Computed values

crystal, symmetry, case, method, result
NiAg7, Fm-3m, "magnesium-for-silver substitution (MgAg) (next to 12 Ag), 1 in every 28 substituted", DFT (PBEsol), energy of substitution -0.73 eV
Ba2CoSi2O7, C2/c, -, hybrid DFT (HSE06), lattice parameter a 8.473 Å; lattice constant b 10.75 Å; unit-cell edge length c 8.486 Å
Ga8N3P3Sb2, Pm, "neutral nitrogen self-interstitial (N_{i}), 32-atom simulation cell", hybrid DFT (HSE06), density of states within about 0.4 eV of the Fermi energy 0.094 states/eV per atom
Ta2Mn3Si, P6_3/mmc, "(10-10) surface, film thickness 4.2 Å", HISS, net magnetic moment μ 1.86 μB per atom
Sr3Pt7Au2, C2/m, "silver-for-gold substitution (AgAu), 1 in every 6 substituted", DFT (PBEsol), energy of substitution 0.24 eV
ordered Hf0.6Ti0.4Se1.6Te0.4, -, "chlorine-for-selenium substitution (ClSe) (site 1 of 8) in a sheet, 1 in every 16 substituted", SevenNet-0 (machine-learned potential), energy of substitution -0.74 eV
ordered RbCl0.8I0.2, C2/m, "(100) surface, film thickness 6.8 Å", vdW-DF2, electron affinity 2.63 eV
ordered BaPbHf1.5Zr0.5O6, P-4m2, -, SCAN, effective mass of electrons 0.38 mₑ